DFT results

| formula | case | theory | remark | energy of the transition state with respect to the separated reactants [eV] | energy barrier with respect to the adsorbed state [eV] | change in transition-state energy due to the inhibitor (inhibited − uninhibited, most favorable site on each) [eV] | final-state energy with products adsorbed, relative to reactants at infinite separation [eV] |
|---|---|---|---|---|---|---|---|
| methylated amorphous SiO2 as a model for SiOCH, with 2.8 Si–CH3 nm⁻² and 1.4 OH nm⁻² | reaction O-H* + Ru(PhEt)(Et-chd) → O-Ru(PhEt)(Et-chd·H)* (Ru(PhEt)(Et-chd) = (1-ethyl-1,4-cyclohexadiene)(ethylbenzene)ruthenium) at a full inhibitor layer of bis(dimethylamino)dimethylsilane (bound by SiMe2(NMe2)2 + H* → SiC4H12N* + C2H7N; 0.7 per nm²), 1.45 nm² supercell | rev-vdW-DF2//r²SCAN+rVV10 | not checked against measurements; one patch of a glass that a learned potential made; the slab may have a lower form | 1.20 | 1.86 | 0.66 | 0.02 |